DFT results

Task: estimate the r2SCAN+rVV10 result for the etch step (*O)SiF3 + HCl(g) + NH3(g) → *OH + NH3(g) + SiClF3(g) (HCl breaking the last Si-O back bond, with NH3 as the proton's relay; once the site has reacted with 2 HF) on amorphous SiO$_{2}$ with a surface OH concentration of 4.1 × 10¹⁴ cm⁻² (Si center with bond distances of 1.56, 1.57 and 1.57 Å to F and 1.60 Å to O before reaction, 1.60 Å bond cleaved, 1.45 nm² simulation cell) (remark: one patch of a glass that a learned potential made; one site of one small amorphous model; the surface is metastable, as it has a lower form).
Answer: theoretical electronic band gap of the thin slab prior to the step, with surface states included 6.43 eV and theoretical HOMO–LUMO gap of the thin slab after the step (including surface states, any gaseous product removed) 6.44 eV

Task: estimate the r2SCAN+rVV10 result for the etch step (*Si)SiF3 + HCl(g) → *SiH + SiClF3(g) (HCl breaking the last Si-Si back bond; once the site has reacted with 2 F2) on Si(100)-(2×1), with one F on each dimer atom (1.18 nm² cell) (remark: its k-points omit Γ, so the gap may be too wide; may include the relief of strain in an etched pit).
Answer: theoretical HOMO–LUMO gap of the thin slab after the step (including surface states, any gaseous product removed) 1.63 eV